InP, vacancy–H defect pair (v_P–Hᵢ), charge +1, spin 1/2, about Cs symmetry, nucleus: In with 3 P at 2.56 to 2.60 Å, with the most spin by PBEsol on HSE06 geometries (remark: this charge is never the stable one; the isotropic part lacks core polarization) -> isotropic ¹¹⁵In hyperfine coupling a 2290 MHz, axial ¹¹⁵In hyperfine coupling b (A∥ = a + 2b) 101 MHz
fluorite CoSi₂ Σ17 (1 -5 5)/(-7 -1 1) asymmetric 61.9° grain boundary doped with interstitial oxygen, site ranked 55 of 77 by stability with a machine-learned interatomic potential (1 = most stable), 0.99 solute atoms/nm² by GGA-PBEsol (remark: not checked against measurements; may depend on the cell's size) -> segregation energy from its most stable site in bulk CoSi2 (negative if bound) 0.41 eV
ZnTe (F-43m) with a substitutional phosphorus concentration of 1.1×10²¹ cm⁻³ (6.25% of the tellurium sublattice), periodic doping, neutral charge state, lattice vectors held at pristine r2SCAN+rVV10 values, SOC off by HSE06 on r2SCAN geometries (remark: this method missed its lab check) -> rise of the absorption edge 0.370 eV, optical effective mass of the holes 0.541 m_e, unscreened plasma energy 1.68 eV
monoclinic ZrO2 [P21/c], N on O's site next to N on O's site, charge +3, spin 1/2, on the O site with 3 Zr at a mean 2.09 Å and the O site with 3 Zr at a mean 2.09 Å, about C1 symmetry, nucleus: O with 4 Zr at 2.15 to 2.27 Å, 2.99 Å from the atom with the most spin by r2SCAN on HSE06 geometries (remark: in a test radical the isotropic part was over 25% off the all-electron value) -> isotropic ¹⁷O hyperfine coupling a -3.80 MHz, axial ¹⁷O hyperfine coupling b (A∥ = a + 2b) -2.53 MHz
a-InGaZnO (In:Ga:Zn = 2:1:3), O atom (bonded to 1 In and 2 Zn; to 1 In and 3 Zn without the defect; 3.48 Å from the defect) at an O vacancy (charge +2; the missing O was bonded to 1 In, 1 Ga and 2 Zn; nearest metals Zn at 2.1 Å, Zn at 2.3 Å, In at 2.4 Å, Ga at 2.4 Å and Zn at 3.3 Å) by HSE06 on r2SCAN geometries (remark: such values missed their lab check; a learned potential made the glass) -> quadrupole coupling C_Q of ¹⁷O 2.86 MHz
bare tetragonal SrTiO3(001), TiO2-ended, ordered monolayer of the carboxylic acid C9H18O2 (R-COOH → RCOO* + H*, R = octyl, H* on a surface anion), 3.3 molecules per nm², 1 per cell by rev-vdW-DF2 (remark: this kind of calculation missed its lab check) -> monolayer thickness (from the uncoated surface's top atom to the molecules', not counting H) 8.4 Å
unsaturated bond on a Ga atom bonded to three As atoms, close to the interface of HfO₂ on GaAs(110), 1.0 Å into the GaAs from interface 2, the lower (110) face of GaAs against HfO2, total charge 0, reaction: Ga• + NH3 → Ga-NH2 + H by r2SCAN+rVV10 + transition-state theory with a kT/h prefactor (remark: one path at one site in one model; the released atom ends up bonded, not free; not checked against measurements) -> log10 of the zero-point-corrected reverse rate per second (at 125 °C) 1.9, log10 of the zero-point-corrected reverse rate per second (at 400 °C) 6.6
tetragonal P42/nmc HfO₂ with Sn substituting 6.25% of the cations, lattice-matched to the polar phase's (001) plane under 0% biaxial strain, own minimum-energy orientation, cation disorder from a single Hf₃₀Sn₂O₆₄ SQS by DFT-LDA (remark: the same calculation in r2SCAN+rVV10 missed its lab check; the tetragonal cell is distorted, and is tetragonal only on average) -> energy relative to the polar Pca21 film 69.2 meV per formula unit
gas-phase silylation Ni(Me-amd)2 + SiH4 → Ni(Me-amd)(SiH3) + HMe-amd, HMe-amd: N,N'-dimethylacetamidine, Me-amd: N,N'-dimethylacetamidinate by ωB97X-D3(BJ) -> reaction entropy at 298 K and 1 bar 78.4 J/(mol K), zero-point contribution to the reaction enthalpy 7.5 kJ/mol
O vacancy near the interface in HfO₂/SiO₂/Si(110), 0.5 Å into the amorphous SiO2 from interface 1, the upper (110) face of Si against SiO2, total charge +1, reaction: among the atoms of Si-H-Si, a step that breaks Si-H and forms Si-Si and O-H by r2SCAN + harmonic transition-state theory (remark: one path at one site in one model; a more direct path may be much lower; more than one step, with one saddle converged; the products have a lower arrangement; only H's modes are counted; no tunnelling; not checked against measurements) -> kinetic isotope effect on the reverse rate, hydrogen over deuterium (at 125 °C) 2.7, kinetic isotope effect on the reverse rate, hydrogen over deuterium (at 400 °C) 1.9
polar orthorhombic (Pca21) HfO2 with Mg on 3.12% of the cation sites, compensating vacancies on 1.56% of the O sites and uncompensated vacancies on 1.56% of the O sites, stress-free, one quasi-random Hf31MgO62 cell, uniform polarization reversal with the polar and spacer layers swapping roles by DFT-LDA (remark: not checked against measurements) -> energy of the reversed state relative to the start, with the dopants left in place 23.1 meV per formula unit, spontaneous polarization (half the charge switched along c) 56.5 μC/cm²
ferroelectric o-phase (Pca21) ZrO₂ (111) layer between two grounded Ru (0001) contacts, 6 cation planes thick, hcp Ru strained to fit the film, abrupt single-domain model, polarization counted from cubic fluorite, with 1/2 O added and 1/2 H added for each outermost cation at its top interface, polarized away from the top interface by r2SCAN+rVV10 (remark: not checked against measurements) -> out-of-plane electric field in the film (negative if it opposes the polarization) -0.5 MV/cm
bilayer of H-WSeTe (Se-W-Te from the bottom) on H-WSeTe (Te-W-Se from the bottom) in AbA BcB stacking, stacking notation starts at the bottom, capitals mark anions by optB86b-vdW (remark: not checked against measurements) -> valence band maximum relative to the vacuum above -4.328 eV, conduction band minimum relative to the vacuum above -3.491 eV
N(ads) on the Pt (111) facet, most favorable site of the most weakly adsorbed atom at a surface coverage of 10.6 N atoms per nm² (5 per supercell), the rest left on the surface by rev-vdW-DF2 (remark: metastable, as a structure with two adatoms bonded lies lower) -> vibrational frequency of N in the fixed host (lowest of three modes) 506 cm⁻¹, vibrational frequency of N in the fixed host (middle of three modes) 514 cm⁻¹, vibrational frequency of N in the fixed host (highest of three modes) 592 cm⁻¹
In-Zn-O in the amorphous phase (In:Zn at. ratio 1:3), O atom (neighbours Zn at 1.93 Å (which has 4 O), Zn at 1.94 Å (4 O), Zn at 1.94 Å (4 O), In at 2.26 Å (6 O)), pristine structure from quench run 5, 1 eV line broadening, absolute energy scale set by the measured peak of ZnO by LAK with a full core hole on r2SCAN geometries (remark: not checked against measurements; a learned potential made the glass) -> peak cross-section of the O K-edge absorption (1st of 3 peaks) 0.85 Mb, peak cross-section of the O K-edge absorption (2nd of 3 peaks) 0.90 Mb, peak cross-section of the O K-edge absorption (3rd of 3 peaks) 0.52 Mb
m-HfO₂, F–Zr defect pair (F_O–Zr_Hf), charge 0, spin 1/2, on the O site with 3 Hf at a mean 2.08 Å, about C1 symmetry, nucleus: Hf with 7 O at 2.04 to 2.25 Å, 5.79 Å from the atom with the most spin by r2SCAN on HSE06 geometries (remark: hardly checked against measurements for such a metal; the isotropic part lacks core polarization) -> isotropic ¹⁷⁷Hf hyperfine coupling a 5.35 MHz, axial ¹⁷⁷Hf hyperfine coupling b (A∥ = a + 2b) -0.20 MHz
RhSi [Pnma], dissolved Ru, rich limits set by the pure elements or spontaneous vacancies, ignoring other compounds by RPBE on r2SCAN geometries (remark: the same calculation in r2SCAN missed its lab check) -> equilibrium activation energy of diffusion by Rh vacancies, from its most stable site (Rh-rich) 5.26 eV, equilibrium activation energy of diffusion by Rh vacancies, from its most stable site (Si-rich) 3.68 eV
gas-phase dissociative electron attachment e⁻ + HfCl2(OiPr) → HfCl(OiPr)⁻ + Cl by CCSD(T)//ωB97X-D3(BJ) (remark: not checked against measurements) -> thermochemical threshold energy at 0 K 4.30 eV
a-InGaZnO (In:Ga:Zn = 5:1:6), O atom (bonded to 2 In and 1 Zn; to 3 In and 1 Zn without the defect; 2.84 Å from the defect) at an O vacancy (charge +2; the missing O was bonded to 1 In and 2 Zn; nearest metals In at 2.2 Å, Zn at 2.7 Å, Zn at 2.8 Å, Zn at 2.8 Å and Zn at 3.0 Å) by HSE06 on r2SCAN geometries (remark: such values missed their lab check; a learned potential made the glass; includes a lasting rearrangement of the glass) -> quadrupole coupling C_Q of ¹⁷O 2.89 MHz
ordered Ga₀.₇₅Al₀.₂₅P [P-43m], interstitial Na atom, ordered alloy, chemical potentials referenced to the elemental phases by r2SCAN with HSE06 band edges (remark: a lower state may be missing; not checked against measurements) -> formation energy with Fermi level in mid gap 1.20 eV, most stable charge with Fermi level in mid gap 1 e
AlNi [Pm-3m], Ir diffusing by the vacancy mechanism, on the Ni sublattice, in a pair with one Ni vacancy by optB86b-vdW on r2SCAN geometries (remark: not checked against measurements) -> solute-vacancy binding energy (positive if they attract) 0.06 eV
initially clean Si(100)-p(2×2) buckled-dimer surface with F at a coverage of 13.5 × 10¹⁴ cm⁻², one impact of a neutral 25 eV H atom, impinging normally, impact parameters 0.72 Å (F, 1.0 Å above the top) and 1.81 Å (Si, 0.2 Å below the top), slab 0 K by r2SCAN molecular dynamics (remark: the slab is thin for this impact; one trajectory, not a mean) -> kinetic energy of the atoms that stay (at the run's end, after 107 fs) 1.24 eV, gain in potential energy (at the run's end, after 107 fs) 1.28 eV, energy carried off by the damping that stands for the surrounding solid (at the run's end, after 107 fs) 1.44 eV
a-InGaZnO (In:Ga:Zn = 1:3:6), Zn atom (bonded to 5 O; 3.38 Å from the defect) at an O vacancy (charge +2; the missing O was bonded to 2 Ga and 1 Zn; nearest metals Ga at 2.0 Å, Zn at 2.5 Å, Zn at 3.1 Å, Ga at 3.2 Å and Zn at 3.4 Å) by r²SCAN (remark: not checked against measurements; a learned potential made the glass; includes a lasting rearrangement of the glass; without the cell's charged background, about 0.2 eV higher per unit of positive charge; with the core hole its sign may differ) -> initial-state Zn 1s binding-energy shift (relative to its element's mean in the defect-free film) 0.65 eV, initial-state Zn 1s binding-energy shift (relative to the same atom without the defect) 0.47 eV
CH₂CH(a) → C₂H₂(a) + H(a) on RuAl(110)-Al/Ru by RPBE//rev-vdW-DF2 (remark: the saddle is mainly another motion than the bond's breaking) -> activation barrier from the adsorbed reactant 0.51 eV
3C-SiC, N–vacancy defect pair (N_C–v_Si), minimum-energy configuration at every charge state by r²SCAN (remark: the spin is unsure; not checked against measurements) -> transition level above valence band (0/-1) 1.17 eV, pressure coefficient of the transition level's height above the valence band (0/-1) -5 meV/GPa, pressure coefficient of the transition level's depth below the conduction band (0/-1) 2 meV/GPa
AlN, Si–Ti defect pair (Si_Al–Ti_Al), charge 0, spin 1, about C1 symmetry, nucleus: Al with 4 N at 1.83 to 1.90 Å, 3.16 Å from the atom with the most spin by PBEsol on HSE06 geometries (remark: the isotropic part lacks core polarization) -> isotropic ²⁷Al hyperfine coupling a 15.1 MHz, axial ²⁷Al hyperfine coupling b (A∥ = a + 2b) 0.80 MHz
hexagonal La₂O₃ [P-3m1], F–Zr defect pair (F_O–Zr_La), charge -1, spin 1/2, on the O site with 6 La at a mean 2.73 Å, about C1 symmetry, nucleus: La with 7 O at 2.40 to 3.01 Å, 3.74 Å from the atom with the most spin by HSE (remark: the cell is far too small for this state; the isotropic part lacks core polarization) -> principal ¹³⁹La hyperfine value (smallest in size) 7.74 MHz, principal ¹³⁹La hyperfine value (middle in size) 8.25 MHz, principal ¹³⁹La hyperfine value (largest in size) 33.7 MHz
breakup of surface-bound HN(CH₃)₂ into an adsorbed N(CH₃)₂ fragment and one hydrogen adatom on the scandium/silicon-terminated (010) face of ScSi (c the shortest axis, b the longest) by rev-vdW-DF2 (remark: not checked against measurements) -> reaction energy (each species adsorbed separately) -0.37 eV
an antiparallel bilayer of GaSe-type AlSe on PtSe2 in AbC BaaB stacking, sites lettered from the bottom, anions in capitals, strained to a common lattice by optB86b-vdW (remark: not checked against measurements) -> electrostatic potential step (vacuum above minus below) 174.2 mV, interlayer shear mode of rigid layers 15.4 cm-1, interlayer breathing mode of rigid layers 27.8 cm-1
N_O near the SiO₂/GaN polar-face interfaces, depth 5.8 Å in a-SiO₂ from interface 1 with the Ga face (0001) of GaN, site with 2 Si neighbours by HSE (remark: one site in one model) -> net spin moment (charge state +1) 2 μB, length of the N atom's shortest bond, to Si (charge state +1) 1.839 Å, intrinsic atomic orbital (IAO) charge of the N atom (charge state +1) -0.32 e, largest Hirshfeld spin of one atom, on N (charge state +1) 1.58 μB
phosphorus in place of an tungsten atom in amorphous W₃₆Si₁₄N₅₀, arithmetic mean over sites by RPBE on r2SCAN geometries (remark: not checked against measurements; a learned potential made the glass; the glass settled further at some sites) -> substitution energy (against bulk P and bulk W) 0.54 eV
LiF(100), ligand transfer F* + PCl3 → Cl* + PFCl2, which hands Cl to a top Li atom (originally bonded to 5 F), 1.18 nm² cell by HSE06-D3(BJ)//r2SCAN+rVV10 (remark: r2SCAN+rVV10 missed its lab check on barriers; the product has a lower form; the products lie above the transition state; the saddle covers only part of the step) -> overall barrier (largest rise from any state to a later one, desorption included) 2.19 eV